First-principles data

Within r2SCAN+rVV10, mercury cadmium telluride (Hg$_3$CdTe$_4$) (P-43m) is found to have a one-dimensional r.m.s. amplitude of vibration of mercury atoms at 298 K of 0.206 Å, a one-dimensional r.m.s. amplitude of vibration of cadmium atoms at 298 K of 0.167 Å and a one-dimensional r.m.s. amplitude of vibration of tellurium atoms at 298 K of 0.150 Å. Within r²SCAN, calcium zinc oxide (CaZnO$_2$) (Pnma) is found to have a one-dimensional r.m.s. amplitude of vibration of calcium atoms at 298 K of 0.076 Å, a one-dimensional r.m.s. amplitude of vibration of zinc atoms at 298 K of 0.085 Å and a one-dimensional r.m.s. amplitude of vibration of oxygen atoms at 298 K of 0.083 Å. Dy(SeO$_3$)Cl (Pnma) was studied in r²SCAN, where its one-dimensional r.m.s. amplitude of vibration of dysprosium atoms at 298 K equals 0.089 Å, its one-dimensional r.m.s. amplitude of vibration of selenium atoms at 298 K equals 0.098 Å, its one-dimensional r.m.s. amplitude of vibration of chlorine atoms at 298 K equals 0.149 Å and its one-dimensional r.m.s. amplitude of vibration of oxygen atoms at 298 K equals 0.125 Å. Within r2SCAN+rVV10, YAgP2Se6 (P-31c) is found to have a one-dimensional r.m.s. amplitude of vibration of silver atoms at 298 K of 0.292 Å, a one-dimensional r.m.s. amplitude of vibration of yttrium atoms at 298 K of 0.123 Å, a one-dimensional r.m.s. amplitude of vibration of phosphorus atoms at 298 K of 0.113 Å and a one-dimensional r.m.s. amplitude of vibration of selenium atoms at 298 K of 0.138 Å. Within r²SCAN, Y3AgO6 (P-1) is found to have a one-dimensional r.m.s. amplitude of vibration of silver atoms at 298 K of 0.063 Å, a one-dimensional r.m.s. amplitude of vibration of yttrium atoms at 298 K of 0.071 Å and a one-dimensional r.m.s. amplitude of vibration of oxygen atoms at 298 K of 0.079 Å. Within r²SCAN, YTiSbO$_6$ (P-31c) is found to have a one-dimensional r.m.s. amplitude of vibration of yttrium atoms at 298 K of 0.072 Å, a one-dimensional r.m.s. amplitude of vibration of titanium atoms at 298 K of 0.071 Å, a one-dimensional r.m.s. amplitude of vibration of antimony atoms at 298 K of 0.060 Å and a one-dimensional r.m.s. amplitude of vibration of oxygen atoms at 298 K of 0.078 Å. Within r2SCAN+rVV10, Cs$_4$HF$_3$ (Pm-3m) is found to have a one-dimensional r.m.s. amplitude of vibration of cesium atoms at 298 K of 0.160 Å, a one-dimensional r.m.s. amplitude of vibration of hydrogen atoms at 298 K of 0.209 Å and a one-dimensional r.m.s. amplitude of vibration of fluorine atoms at 298 K of 0.172 Å. Heusler YPd$_2$Sn was studied in r²SCAN, where its one-dimensional r.m.s. amplitude of vibration of yttrium atoms at 298 K equals 0.114 Å, its one-dimensional r.m.s. amplitude of vibration of palladium atoms at 298 K equals 0.162 Å and its one-dimensional r.m.s. amplitude of vibration of tin atoms at 298 K equals 0.099 Å. Within r²SCAN, BaRu(AsO4)2 (P-3) is found to have a one-dimensional r.m.s. amplitude of vibration of barium atoms at 298 K of 0.117 Å, a one-dimensional r.m.s. amplitude of vibration of ruthenium atoms at 298 K of 0.077 Å, a one-dimensional r.m.s. amplitude of vibration of arsenic atoms at 298 K of 0.085 Å and a one-dimensional r.m.s. amplitude of vibration of oxygen atoms at 298 K of 0.124 Å. Within r²SCAN, silver iron sulfide (AgFeS$_2$) (I-42d) is found to have a one-dimensional r.m.s. amplitude of vibration of silver atoms at 298 K of 0.172 Å, a one-dimensional r.m.s. amplitude of vibration of iron atoms at 298 K of 0.113 Å and a one-dimensional r.m.s. amplitude of vibration of sulfur atoms at 298 K of 0.125 Å. Within r²SCAN, barium rhenium hydride (BaReH$_9$) (Cmcm) is found to have a one-dimensional r.m.s. amplitude of vibration of barium atoms at 298 K of 0.118 Å, a one-dimensional r.m.s. amplitude of vibration of rhenium atoms at 298 K of 0.102 Å and a one-dimensional r.m.s. amplitude of vibration of hydrogen atoms at 298 K of 0.204 Å. Within r²SCAN, Cs$_2$CO$_3$ (P2$_1$/c) is found to have a one-dimensional r.m.s. amplitude of vibration of cesium atoms at 298 K of 0.171 Å, a one-dimensional r.m.s. amplitude of vibration of carbon atoms at 298 K of 0.155 Å and a one-dimensional r.m.s. amplitude of vibration of oxygen atoms at 298 K of 0.214 Å. barium bismuth oxide (Ba$_2$Bi$_2$O$_7$) (Imma) was studied in r²SCAN, where its one-dimensional r.m.s. amplitude of vibration of barium atoms at 298 K equals 0.097 Å, its one-dimensional r.m.s. amplitude of vibration of bismuth atoms at 298 K equals 0.062 Å and its one-dimensional r.m.s. amplitude of vibration of oxygen atoms at 298 K equals 0.096 Å. Nb3Al2C (P4132) was studied in r²SCAN, where its one-dimensional r.m.s. amplitude of vibration of niobium atoms at 298 K equals 0.055 Å, its one-dimensional r.m.s. amplitude of vibration of aluminum atoms at 298 K equals 0.068 Å and its one-dimensional r.m.s. amplitude of vibration of carbon atoms at 298 K equals 0.065 Å. barium strontium oxide (BaSr$_3$O$_4$) (Pm-3m) was studied in r²SCAN, where its one-dimensional r.m.s. amplitude of vibration of barium atoms at 298 K equals 0.079 Å, its one-dimensional r.m.s. amplitude of vibration of strontium atoms at 298 K equals 0.086 Å and its one-dimensional r.m.s. amplitude of vibration of oxygen atoms at 298 K equals 0.101 Å. Ti$_4$GeSi$_3$ (P2$_1$/m) was studied in r²SCAN, where its one-dimensional r.m.s. amplitude of vibration of titanium atoms at 298 K equals 0.063 Å, its one-dimensional r.m.s. amplitude of vibration of germanium atoms at 298 K equals 0.063 Å and its one-dimensional r.m.s. amplitude of vibration of silicon atoms at 298 K equals 0.065 Å. tin vanadium oxide (SnVO$_4$) (I4$_1$md) was studied in r2SCAN+U, where its one-dimensional r.m.s. amplitude of vibration of tin atoms at 298 K equals 0.058 Å, its one-dimensional r.m.s. amplitude of vibration of vanadium atoms at 298 K equals 0.072 Å and its one-dimensional r.m.s. amplitude of vibration of oxygen atoms at 298 K equals 0.072 Å. Within r²SCAN, hexagonal Gd$_2$O$_3$ (P-3m1) is found to have a one-dimensional r.m.s. amplitude of vibration of gadolinium atoms at 298 K of 0.071 Å and a one-dimensional r.m.s. amplitude of vibration of oxygen atoms at 298 K of 0.089 Å. Nb2FePtSn2 (I-42d) was studied in r²SCAN, where its one-dimensional r.m.s. amplitude of vibration of niobium atoms at 298 K equals 0.062 Å, its one-dimensional r.m.s. amplitude of vibration of iron atoms at 298 K equals 0.064 Å, its one-dimensional r.m.s. amplitude of vibration of platinum atoms at 298 K equals 0.060 Å and its one-dimensional r.m.s. amplitude of vibration of tin atoms at 298 K equals 0.065 Å. Within r²SCAN, LiClO$_4$·H$_2$O (C2/c) is found to have a one-dimensional r.m.s. amplitude of vibration of lithium atoms at 298 K of 0.155 Å, a one-dimensional r.m.s. amplitude of vibration of hydrogen atoms at 298 K of 0.215 Å, a one-dimensional r.m.s. amplitude of vibration of chlorine atoms at 298 K of 0.118 Å and a one-dimensional r.m.s. amplitude of vibration of oxygen atoms at 298 K of 0.150 Å. Sr2EuRuO6 (P21/c) was studied in r²SCAN, where its one-dimensional r.m.s. amplitude of vibration of strontium atoms at 298 K equals 0.090 Å, its one-dimensional r.m.s. amplitude of vibration of europium atoms at 298 K equals 0.066 Å, its one-dimensional r.m.s. amplitude of vibration of ruthenium atoms at 298 K equals 0.057 Å and its one-dimensional r.m.s. amplitude of vibration of oxygen atoms at 298 K equals 0.093 Å. Within r2SCAN+rVV10, strontium calcium selenide (SrCaSe$_2$) (R-3m) is found to have a one-dimensional r.m.s. amplitude of vibration of strontium atoms at 298 K of 0.094 Å, a one-dimensional r.m.s. amplitude of vibration of calcium atoms at 298 K of 0.097 Å and a one-dimensional r.m.s. amplitude of vibration of selenium atoms at 298 K of 0.092 Å. SrAu$_2$Ga$_2$ intermetallic (P4/nmm) was studied in r²SCAN, where its one-dimensional r.m.s. amplitude of vibration of strontium atoms at 298 K equals 0.106 Å, its one-dimensional r.m.s. amplitude of vibration of gold atoms at 298 K equals 0.124 Å and its one-dimensional r.m.s. amplitude of vibration of gallium atoms at 298 K equals 0.120 Å. KBaPO$_4$ (Pnma) was studied in r²SCAN, where its one-dimensional r.m.s. amplitude of vibration of potassium atoms at 298 K equals 0.130 Å, its one-dimensional r.m.s. amplitude of vibration of barium atoms at 298 K equals 0.090 Å, its one-dimensional r.m.s. amplitude of vibration of phosphorus atoms at 298 K equals 0.081 Å and its one-dimensional r.m.s. amplitude of vibration of oxygen atoms at 298 K equals 0.114 Å.